First-principles data

Formula	Space group	Case	Method	Result
orthorhombic WMoB	#69	-	r2SCAN	calculated density 13.18 g/cc; energy relative to competing phases 47 meV per atom; atomization energy per atom 6.89 eV atom⁻¹; density of states at the Fermi level 0.60 per eV per atom
orthorhombic Bi₂Mg₈O₁₁	#39	-	r²SCAN+U	E_f -2.61 eV atom⁻¹
monoclinic V₅S₈	#12	-	r2SCAN	elongation of the Wulff shape 1.28; flatness of the Wulff polyhedron 1.09; percentage area of the main crystallographic form in the equilibrium habit 65 %; average surface energy γ_avg of the Wulff particle 0.51 J/m2; formation energy of a 5 nm nanoparticle -1.120 eV atom⁻¹
hexagonal Ni₃SnGe	#187	(11-20) surface plane, slab: large	RPBE	E_ads(H) from RPBE -0.48 eV; E_ads(Cl) from RPBE -0.98 eV; RPBE adsorption energy difference E_ads(H) − E_ads(Cl) 0.50 eV